Calculated properties

At the MACE-MPA-0+D3(BJ) (machine-learned potential) level, LaInTe3 (space group P3m1) shows an E_form of -0.81 eV atom⁻¹.
According to PBEsol, Mn2Co5Pt (space group P4/mmm) has an E_form of 0.07 eV atom⁻¹.
According to vdW-DF-C09, MoP₂ (space group C2/m, no. 12) (remark: doubtful: it includes the strain energy of another functional's geometry) has an E_form of -0.56 eV atom⁻¹.
At the PBE level, ordered Cs₀.₅Na₀.₅F (space group P4/mmm, no. 123) shows an E_form of -2.44 eV atom⁻¹.
According to LAK, LiMg₁₄Hf (space group Amm2, no. 38) (remark: doubtful: it includes the strain energy of another functional's geometry) has an E_form of 0.06 eV atom⁻¹.
At the PBEsol level, Ba₂HfPbO₆ (space group P4/mmm, no. 123) shows an E_form of -2.59 eV atom⁻¹.
At the SevenNet-0 (machine-learned potential) level, Co2NiIn (space group I4/mmm) shows an E_form of 0.13 eV atom⁻¹.
At the LAK level, VMo3Se8 (space group Imm2) (remark: doubtful: it includes the strain energy of another functional's geometry) shows an E_form of -0.64 eV atom⁻¹.
According to PW91, BaSrIrO₄ (space group I4mm, no. 107) (remark: doubtful: it includes the strain energy of another functional's geometry) has an E_form of -2.06 eV atom⁻¹.
According to PBE, KCuNbN₂ (space group P4̄m2, no. 115) (remark: doubtful: it includes the strain energy of another functional's geometry) has an E_form of -0.24 eV atom⁻¹.
At the r2SCAN level, CrMoO₆ (space group Pm, no. 6) (remark: doubtful: it includes the strain energy of another functional's geometry) shows an E_form of -1.77 eV atom⁻¹.
According to r2SCAN, AlHf₂TaO₈ (space group I4̄, no. 82) has an E_form of -3.53 eV atom⁻¹.
At the PBE level, FeV2NbO8 (space group C2/m) (remark: not the ground state) shows an E_form of -2.18 eV atom⁻¹.
According to PBE+D3(BJ), Li₂C₃ (space group C2/m, no. 12) has an E_form of 0.23 eV atom⁻¹.
At the PET-OMat-S (machine-learned potential) level, W₃NbS₄Te₄ (space group Pm, no. 6) (remark: doubtful: it includes the strain energy of another functional's geometry) shows an E_form of -0.39 eV atom⁻¹.
At the PBE level, CaTiAsBr (space group Pmm2, no. 25) (remark: doubtful: it includes the strain energy of another functional's geometry) shows an E_form of -0.79 eV atom⁻¹.
According to LAK, Sr₂RuSnO₆ (space group I4/m, no. 87) (remark: doubtful: it includes the strain energy of another functional's geometry) has an E_form of -2.31 eV atom⁻¹.
At the PBE level, Li2TaNbO6 (space group P4/m) shows an E_form of -2.69 eV atom⁻¹.
At the SCAN level, CoAuCu2Sn4 (space group P2/m) (remark: doubtful: it includes the strain energy of another functional's geometry) shows an E_form of -0.06 eV atom⁻¹.
At the PBE level, BiTaO₄ (space group I4₁/amd, no. 141) shows an E_form of -2.10 eV atom⁻¹.
At the PBE level, Ga₈Te₃Se₂S₃ (space group P4mm, no. 99) shows an E_form of -0.09 eV atom⁻¹.
At the PET-OMat-S (machine-learned potential) level, Mg2Zn2S3Se (space group P1) (P1 order with 67% unlike pairs) shows an E_form of -1.07 eV atom⁻¹.
At the PBE level, SnReS₂Se₂ (space group P3m1, no. 156) (remark: doubtful: it includes the strain energy of another functional's geometry) shows an E_form of -0.02 eV atom⁻¹.
At the PBE level, Nd2Mn3Ge3Si2 (space group Ibam) shows an E_form of -0.44 eV atom⁻¹.